Simulation summary

At the DFT (r2SCAN) level, monoclinic Ga4P2AsSb [No. 6] shows a lowest optical phonon frequency at Γ (imaginary shown as negative) of 49.32 cm⁻¹.

According to DFT-PBEsol, tetragonal SrCaPb2O6 [No. 121] has an a of 5.794 Å, a c-axis length of 8.561 Å, a ρ of 7.375 g cm⁻³ and a mean nearest-neighbour distance of 2.229 Å.

According to rSCAN, hexagonal close-packed rhenium (at 5 GPa) has an average DOS within approximately ±0.2 eV of the Fermi level of 0.798 states/eV per atom and an average electron speed at the Fermi level of 5.787 10⁵ m/s.

According to PET-OMat-S+D3(BJ) (machine-learned potential), LiCaSb [P4/nmm] has a lowest optical phonon frequency at Γ (imaginary shown as negative) of 81.79 cm⁻¹.

At the DFT-PBEsol level, orthorhombic Li2FeO3 [No. 36] (+2% biaxial strain in the (100) plane, other dimensions held) (remark: doubtful) shows a harmonic mean of the directional hole effective masses of 3.725 m₀.

At the EAM (force field) level, tetragonal Fe6CoPt [No. 123] (+2% biaxial strain in the (001) plane) shows a volume of 11.6 Å³/atom.

At the DFT-PBEsol level, tetragonal Ni6SbTe2 [No. 107] shows an a of 3.763 Å, a c-axis length of 18.84 Å, a ρ of 9.078 g cm⁻³, a mean nearest-neighbour distance of 2.521 Å, a distance from tellurium to the closest atom in its first coordination shell of 2.468 Å and a largest Te–ligand distance in the first coordination shell of 2.662 Å.

According to PET-OMat-S+D3(BJ) (machine-learned potential), trigonal In3GaSe3S [No. 156] has an elastic stiffness c44 of 9.56 GPa and a Poisson's ratio (Hill) of 0.268.